Simulation summary

Q: What does DFT (r2SCAN) give for AgOSbSe in P2₁?
A: The energy of formation is -0.61 eV per atom.

Q: What does r²SCAN+rVV10 give for BaCl₄Cs₂ in Pbam?
A: The energy of formation is -2.58 eV per atom.

Task: estimate the r²SCAN+rVV10 result for CrScTe₄ in Imma.
Answer: energy of formation -0.67 eV per atom

Task: estimate the r²SCAN+U result for Cs4Rb2ZnCoO5 in Cm.
Answer: energy of formation -1.37 eV per atom

Q: What does DFT (r2SCAN) give for AuFeZr₃ in Fmmm?
A: The energy of formation is -0.18 eV per atom.

Task: estimate the DFT (r2SCAN) result for La3Pd5Si in Imma.
Answer: energy of formation -0.92 eV per atom

Task: estimate the DFT (r2SCAN) result for B₇CoZr₃ in Cmcm.
Answer: energy of formation -0.84 eV per atom

Q: What does r²SCAN+rVV10 give for K₃Pr₂Te₆Tm in C2/m?
A: The energy of formation is -1.65 eV per atom.

Q: What does r²SCAN+rVV10 give for Ba₂IrNSn in P4/mmm?
A: The energy of formation is -0.63 eV per atom.

Q: What does DFT (r2SCAN) give for Mg2VNi3Sb3 in Cc?
A: The energy of formation is -0.43 eV per atom.

Q: What does DFT (r2SCAN) give for AsCaRh₆Sb₃ in P6̄m2?
A: The energy of formation is -0.62 eV per atom.

Task: estimate the r²SCAN+rVV10 result for RuTe₅Y₆ in C2/m.
Answer: energy of formation -1.41 eV per atom